Calculations on Ag_Zn–Ga_Zn in zincite (zinc monoxide) with HSE06 (remark: shallow levels aren't counted) yield a most positive stable charge state of 1 e and a lowest charge at which the defect is stable of 0 e. Calculations on the point defect V_Al in Ba₂YAlSe₅ (P-1) with r2SCAN+rVV10 with HSE06 band edges (remark: further charges may be stable) yield a (+1/-1) CTL above the VBM of 0.94 eV, a (+1/-1) CTL below the CBM of 1.59 eV, a (-1/-2) CTL above the VBM of 1.50 eV, a (-1/-2) CTL below the CBM of 1.03 eV, a (-2/-3) CTL above the VBM of 1.88 eV and a (-2/-3) CTL below the CBM of 0.65 eV. With r2SCAN+rVV10, we obtain for As₂Te₃O₁₁ (P-1) a monolayer EA of 2.81 eV, a monolayer thickness between outermost atomic centers of 2.41 angstrom, an interlayer d-spacing of the bulk of 4.86 angstrom and a min. interlayer contact length of 2.86 angstrom. With r2SCAN, we obtain for scheelite-type calcium selenate(112) surface (terminated by O over O, O and O) a specific surface energy of 0.62 J/m².